Computed values

With SevenNet-l3i5 (machine-learned potential), we obtain for Zn₂SnO₃ in Cm, no. 8 an atomic volume of 14.6 A^3/atom.

Calculations on a nanosheet of Sc₃Sb₂AsSe₃Te₆ with HSEsol (remark: doubtful: it includes the strain energy of another functional's geometry) yield a mixing energy relative to isostructural ScSbSeTe₂ and ScAsSeTe₂ sheets of -2.437 meV per atom.

With LDA, we obtain for P substituting for Sn in Si4Ge3Sn in P3m1 (1 in 4) a N(E) within ~0.4 eV of EF of 0.147 states/eV per atom.

Calculations on Ga₂NP in P3m1, no. 156 with PBE yield an a-axis length of 3.554 Å, a c of 5.901 Å, a mass density of 4.744 g/cc, an average nearest-neighbor distance of 2.089 Å and a minimum nearest-neighbour distance of 1.978 Å.

With rev-vdW-DF2, we obtain for a (001)-oriented surface of Mo₂HfSi₆ in C222, no. 21 (19.5 Å film) a computed electronic band gap of 0.00 eV.

Experimentally, Sb2Te3 (R-3m) has a density of 6.44 g/cm³ (298 K). With PBEsol, we obtain for antimony telluride in Immm, no. 71 an a-axis length of 4.351 Å, a b-axis lattice constant of 6.224 Å, a c of 22.60 Å, a mass density of 6.797 g/cc, an average nearest-neighbor distance of 3.074 Å and a minimum nearest-neighbour distance of 3.033 Å.

Calculations on a neutral S vacancy in a sheet of titanium disulfide (48-atom cell) with HSE06 (remark: doubtful) yield an EA of 5.37 eV.

Calculations on a substitutional Bi impurity at the Te site (next to 3 Mo) in MoTiTe₄ in P6̄m2, no. 187 (1 in 16) with rev-vdW-DF2 yield an a-axis length of 3.651 Å, a c of 13.65 Å, an average bond length at the dopant site (3 nearest neighbors) of 2.872 Å and a ΔV_atom/V_atom of -0.113 %.

With PBE+D3, we obtain for a neutral interstitial H atom in GaInSSe in R3m, no. 160 (28-atom cell, from the pure elements) (remark: doubtful: it includes the strain energy of another functional's geometry) a formation energy of 1.35 eV.

In the lab, NbSi2 (P6222) shows a work function of 4.19 eV (298 K). With r2SCAN, we obtain for a (001)-oriented surface of C11b niobium disilicide (4.1 Å film) an electron work function of 4.36 eV.

With PBE, we obtain for a (001)-oriented surface of GaV₄S₈ in F4̄3m, no. 216 (4.9 Å film) a valence band maximum below the vacuum level of 5.25 eV.

With r2SCAN, we obtain for a neutral Ag vacancy in InAgLi₂ in F4̄3m, no. 216 (32-atom cell) an average displacement of first-nearest-neighbor atoms away from the defect site of -0.058 Å and a maximum host-atom displacement of 0.092 Å.